First-principles data

zincblende GaAs (space group F-43m), O_As, charge 0, spin 1/2, about C3v symmetry, nucleus: As with 4 Ga at 2.45 to 2.48 Å, 8.33 Å from the atom with the most spin, mean of 6 alike; DD-PBE0 on HSE06 geometries (remark: this charge is never the stable one); quadrupole coupling eQVzz/h of ⁷⁵As 12.3 MHz; net spin on the atom (in its Voronoi cell) 0.003 electrons
c-Si, As_Si-N_i complex, charge +1, spin 1/2, about C1 symmetry, nucleus: As with 4 Si at 2.40 to 2.42 Å, part of the defect, 4.57 Å from the atom with the most spin; DD-PBE0 on HSE06 geometries (remark: this charge is never the stable one); quadrupole coupling eQVzz/h of ⁷⁵As -16.8 MHz; net spin on the atom (in its Voronoi cell) 0.008 electrons
alpha-quartz SiO2, As_Si-As_Si complex, charge +1, spin 1/2, about C1 symmetry, nucleus: As with 4 O at 1.71 to 2.00 Å, part of the defect and with the most spin; HSE06 (remark: this charge is never the stable one); quadrupole coupling eQVzz/h of ⁷⁵As -100 MHz; field-gradient asymmetry η 0.17; net spin on the atom (in its Voronoi cell) 0.378 electrons; net s spin on the atom (in its PAW sphere) 0.177 electrons; net p spin on the atom (in its PAW sphere) 0.095 electrons; net d spin on the atom (in its PAW sphere) 0.008 electrons
corundum (Al2O3), As_Al, charge -3, spin 1/2, about C1 symmetry, nucleus: As with 2 O at 1.99 to 2.01 Å, part of the defect and with the most spin; HSE06 (remark: this charge is never the stable one; the sign means little, as η is near 1); quadrupole coupling eQVzz/h of ⁷⁵As -447 MHz; field-gradient asymmetry η 0.99
monoclinic ZrO2 (space group P2_1/c), As_O, charge +2, spin 1/2, on the O site with 3 Zr at a mean 2.09 Å, about C1 symmetry, nucleus: As with 1 O at 1.90 Å and 3 Zr at 2.58 to 2.86 Å, part of the defect and with the most spin; PBEsol on HSE06 geometries (remark: this charge is never the stable one); quadrupole coupling eQVzz/h of ⁷⁵As -326 MHz; net spin on the atom (in its Voronoi cell) 0.461 electrons
monoclinic HfO2 (space group P2_1/c), As_Hf, charge 0, spin 1/2, about C1 symmetry, nucleus: As with 3 O at 1.79 to 1.81 Å, part of the defect and with the most spin; r²SCAN on HSE06 geometries (remark: this charge is never the stable one); quadrupole coupling eQVzz/h of ⁷⁵As -83.7 MHz; net spin on the atom (in its Voronoi cell) 0.328 electrons
wurtzite GaN (space group P6_3mc), As_Ga, charge +1, spin 1/2, about C3v symmetry, nucleus: As with 4 N at 1.91 to 2.16 Å, part of the defect, 2.16 Å from the atom with the most spin; HSE06 (remark: this charge is never the stable one); quadrupole coupling eQVzz/h of ⁷⁵As -31.9 MHz; field-gradient asymmetry η 0.00; net spin on the atom (in its Voronoi cell) 0.188 electrons; net s spin on the atom (in its PAW sphere) 0.171 electrons; net p spin on the atom (in its PAW sphere) 0.001 electrons; net d spin on the atom (in its PAW sphere) -0.001 electrons